Calculated properties

* freestanding (001)-oriented monoclinic HfO2 (P21/c) thin film with a thickness of 6 cation layers, 2 O replaced by 2 F apiece on each surface per 26 Å² cell: one-shot HSE06 on r²SCAN+rVV10 orbitals and geometries (remark: not checked against measurements; the k-mesh can miss a band edge) χ (bulk CBM, two-surface average) 4.47 eV
* unsupported (001) slab of rutile TiO2 (space group P42/mnm) containing 16 cation layers, bare surfaces: one-shot HSE06 on r²SCAN+rVV10 orbitals and geometries (remark: not checked against measurements; one-shot gaps come out too wide in this compound; the k-mesh can miss a band edge) χ (bulk CBM, two-surface average) 2.83 eV
* a free-standing (101) film of 8 cation layers cut from polar orthorhombic (Pca21) Hf0.5Zr0.5O2, polar axis c, Hf and Zr in alternate planes, with 4 H2O taken up on each face and 1 × (H⁺ taken off on the positive face and H⁺ added on the negative face) per 37 Å² cell: r²SCAN+rVV10 (remark: not checked against measurements; the lowest empty level may be a vacuum state; some molecules are loosely bound and turn easily; sensitive to the arrangement of H; the k-mesh can miss a band edge) electron affinity (EA) on the face with positive polarisation charge 1.77 eV, E_vac − E_CBM at the negative polar face 0.44 eV, computed energy band gap (counting any surface states) 4.26 eV
* a free-standing (001) film of 6 cation layers cut from tetragonal (P42/nmc) ZrO2, indexed on a 3.6 × 3.6 × 5.2 Å cell, 2×1 cell, bare: one-shot HSE06 on r²SCAN+rVV10 orbitals and geometries (remark: not checked against measurements; the k-mesh can miss a band edge) χ (bulk CBM, two-surface average) 3.03 eV
* substrate-free film of 12 cation planes cut parallel to (100) from a halite-type AlN crystal (Fm-3m), bare surfaces: r²SCAN+rVV10 (remark: not checked against measurements; the k-mesh can miss a band edge) χ (bulk CBM, two-surface average) -0.71 eV